* barium calcium cadmium arsenide (BaCaCdAs<sub>2</sub>) (Cmc2<sub>1</sub>, No. 36): DFT (PBEsol) heat of formation -0.99 eV atom⁻¹
* francium nickel hydride (Fr<sub>2</sub>NiH<sub>4</sub>) (I4/mmm, No. 139): DFT (PBEsol) calculated E<sub>gap</sub> 0.94 eV
* barium yttrium gold oxide (Ba<sub>2</sub>YAuO<sub>6</sub>) (P4/mmm, No. 123), 33% unlike-species pairs, P4/mmm ordering: TASK D(E) averaged from about 0.4 eV below to about 0.4 eV above E<sub>F</sub> 0.718 states/eV per atom
* intermetallic Au<sub>6</sub>Cu<sub>5</sub> (Immm, No. 71): DFT (PBEsol) D(E) averaged from about 0.4 eV below to about 0.4 eV above E<sub>F</sub> 0.280 states/eV per atom
* W2S2SeTe (P3m1), -3% biaxial strain in the (0001) plane: GLLB-SC calculated smallest valence-to-conduction band gap at the same k-point 1.766 eV
* Au2CuGa (Fm-3m): DFT (PBEsol) heat of formation -0.12 eV atom⁻¹
* intermetallic Sc<sub>3</sub>CoAg<sub>2</sub> (P4/mmm, No. 123): DFT (PBEsol) mass density 6.389 g/cc, average nearest-neighbor distance 2.813 Å, lattice constant a 3.189 Å, c lattice constant 10.47 Å, average distance from the Ag site to its 14 nearest neighbors 3.092 Å
* strontium chromium tantalum oxide (Sr<sub>2</sub>CrTaO<sub>6</sub>) (P4/mcc, No. 124): evGW0@r2SCAN (remark: not the ground state) calculated E<sub>gap</sub> 2.93 eV